When a (110)-oriented surface of LaY₅Al₄ (space group P4/mmm) (10.0-Å-thick slab) is calculated with PBEsol (remark: doubtful), the density of states within about 0.2 eV of the Fermi level is 0.790 states/eV per atom.
We ran HSE12s on a (101)-oriented surface of Nb₄VGe₃ (space group I4/mcm) (11.2-Å-thick slab) and found that its density of states within about 0.2 eV of the Fermi level is 0.415 states/eV per atom.
When a (110) film of PtPdTe₄ (around 12 Å in thickness, indices relative to the ordered structure's axes, outermost Te exchanged for S) is calculated with PBEsol, the density of states within about 0.2 eV of the Fermi level is 0.459 states/eV per atom.
We ran r²SCAN+SOC on a (010)-oriented surface of Hf₃WC₄ (space group C2/m) (6.4-Å-thick slab) and found that its density of states within about 0.2 eV of the Fermi level is 0.368 states/eV per atom.